First-principles data

| Crystal | Space group | Case | Functional | Result |
|---|---|---|---|---|
| AlZn2La3 | #123 | - | optB88-vdW | density of states within about 0.2 eV of the Fermi level 1.021 states/eV per atom |
| ZrMg3 | #187 | - | r2SCAN-L | density of states within about 0.2 eV of the Fermi level 0.601 states/eV per atom; mean Fermi velocity 4.261 10⁵ m/s |
| AlGa4N2As3 | #160 | +1% biaxial strain in (0001), no Poisson relaxation | LDA | density of states within about 0.2 eV of the Fermi level 0.113 states/eV per atom; energy relative to the unstrained cell 2.230 meV/atom; mean in-plane stress, positive in tension 1.994 GPa |
| Al3NiCo2 | #12 | - | LDA | density of states within about 0.2 eV of the Fermi level 0.464 states/eV per atom |
| Pd2LaBaSb2 | #164 | - | WC | density of states within about 0.2 eV of the Fermi level 0.388 states/eV per atom |
| Ag5Sn | C2 | -2% biaxial strain in the (100) plane | vdW-DF3-opt2 | density of states within about 0.2 eV of the Fermi level 0.275 states/eV per atom |
| SiGe4C | P3m1 | +2.25% uniaxial strain along [1-100] | OFR2 | density of states within about 0.2 eV of the Fermi level 0.078 states/eV per atom |
| PbSn2Si5 | #111 | -1.5% uniaxial deformation along [001] | PBEsol+SOC | density of states within about 0.2 eV of the Fermi level 0.031 states/eV per atom |
| Zn6HfMg | #123 | - | rSCAN | density of states within about 0.2 eV of the Fermi level 0.474 states/eV per atom |
| TaPd2 | Cmcm | +1.6% biaxial strain in the (001) plane | r2SCAN-L | density of states within about 0.2 eV of the Fermi level 0.590 states/eV per atom |
| HfRhNiCu | Pmmm | -0.8% biaxial strain in the (001) plane | r2SCAN | density of states within about 0.2 eV of the Fermi level 0.268 states/eV per atom; mean Fermi velocity 3.064 10⁵ m/s; energy relative to the unstrained cell 1.749 meV/atom; mean in-plane stress, positive in tension -2.574 GPa |
| In2Ag2Sb | #164 | - | r2SCAN+rVV10 | density of states within about 0.2 eV of the Fermi level 0.435 states/eV per atom |
| Pd3Si2 | R-3m | - | HSE06 | density of states within about 0.2 eV of the Fermi level 0.306 states/eV per atom |
| Ni2Ru2Mo | #107 | [001]–[110] shear strain: +1.5% | HSE06 | density of states within about 0.2 eV of the Fermi level 0.802 states/eV per atom; energy relative to the unstrained cell 1.614 meV/atom; shear stress 2.730 GPa |
| In2AgBa | #160 | - | r2SCAN | density of states within about 0.2 eV of the Fermi level 0.466 states/eV per atom; mean Fermi velocity 6.047 10⁵ m/s; Drude plasma energy (mean over directions) 4.335 eV; Drude plasma energy (in the basal plane) 4.798 eV; Drude plasma energy (along c) 3.213 eV; resistivity times mean free path, ρλ (mean over directions) 20.36 10⁻¹⁶ Ω m² |
| Zn2Pd3Ti | #123 | - | r2SCAN | density of states within about 0.2 eV of the Fermi level 0.378 states/eV per atom; spin polarisation near the Fermi level 25.86 %; largest spin moment on one atom 0.678 μB; Drude plasma energy (mean over directions) 4.769 eV; Drude plasma energy (in the basal plane) 4.522 eV; Drude plasma energy (along c) 5.228 eV |
| hexagonal YSi2 | - | [0001] axis strained by +1.6%, remaining dimensions unchanged | TPSS | density of states within about 0.2 eV of the Fermi level 0.570 states/eV per atom; mean Fermi velocity 7.173 10⁵ m/s |
| RhMgBa2 | #160 | - | r2SCAN | density of states within about 0.2 eV of the Fermi level 0.900 states/eV per atom; mean Fermi velocity 2.994 10⁵ m/s; Drude plasma energy (mean over directions) 2.917 eV; Drude plasma energy (in the basal plane) 2.922 eV; Drude plasma energy (along c) 2.908 eV; resistivity times mean free path, ρλ (mean over directions) 21.98 10⁻¹⁶ Ω m² |
| AgCuTi4 | #123 | in the unit cell of Ti4AuAg | r2SCAN | density of states within about 0.2 eV of the Fermi level 0.592 states/eV per atom |
| Ir3Ru3V2 | #187 | - | LDA (VWN) | density of states within about 0.2 eV of the Fermi level 1.170 states/eV per atom |
| Heusler SnPd2Sc | - | [001] axis strained by +3%, remaining dimensions unchanged | PBEsol | density of states within about 0.2 eV of the Fermi level 0.494 states/eV per atom; mean Fermi velocity 4.857 10⁵ m/s; Drude plasma energy (mean over directions) 4.354 eV; Drude plasma energy (in the basal plane) 4.271 eV; Drude plasma energy (along c) 4.514 eV; resistivity times mean free path, ρλ (mean over directions) 14.06 10⁻¹⁶ Ω m² |
| NiPt2Mg | #65 | [010]–[100] shear strain: +2.25% | AM05 | density of states within about 0.2 eV of the Fermi level 0.991 states/eV per atom; mean Fermi velocity 3.564 10⁵ m/s; largest spin moment on one atom 0.000 μB; energy relative to the unstrained cell 2.471 meV/atom; shear stress 2.558 GPa |
| LaCo2Ga2B | P4/mmm | - | SCAN+rVV10 | density of states within about 0.2 eV of the Fermi level 0.415 states/eV per atom; spin polarisation near the Fermi level 41.17 %; largest spin moment on one atom 0.912 μB |
| Zr2Hf2N3 | #139 | in the unit cell of Hf2Nb2N3 | r2SCAN | density of states within about 0.2 eV of the Fermi level 0.457 states/eV per atom |